DFT results

Compound, Space group, System, Method, E_vac − E_F [eV]
intermetallic CsAu2Bi2(1 0 0) surface, P2_1/m, -, r2SCAN+rVV10, 3.50
intermetallic MnPt4Cu3(1 1 4) surface, I4/mmm, -, DFT-r2SCAN, 5.10
Ti2AuBe2, P4/mbm, (111) surface, DFT-PBEsol, 4.22
NbSeS, P-3m1, (0001) surface, r2SCAN+rVV10, 5.83